Simulation summary

Formula  Space group  System  Method  Electron affinity χ [eV]
ordered Hg0.25Zn0.75S0.25Te0.75 (11-20) surface  No. 156  8.5 Å film  BEEF-vdW  4.07
Ga2BP3 (0 1 0) surface  No. 8  10.9 Å film  HISS  4.71
Sc2Te3 (0 1 0) surface  No. 11  4.1 Å film  LDA  4.65
SrCaHgP2  Cmc21  (010) surface, 8.3 Å film  vdW-DF-C09  1.67